Q: What does r2SCAN+rVV10//rev-vdW-DF2 give for the reaction MoI4(g) + 2 Si2H6(g) → MoSi2(s) + 2 SiI2(g) + 6 H2(g) (remark: this method missed its lab check, putting depositions too far uphill)?
A: The reaction energy without zero-point or thermal corrections is -0.37 eV, the free energy change of the reaction at 200 °C, 1 bar of each gas is -3.25 eV, the free energy change of the reaction at 300 °C, 1 bar of each gas is -3.78 eV and the free energy change of the reaction at 400 °C, 1 bar of each gas is -4.33 eV.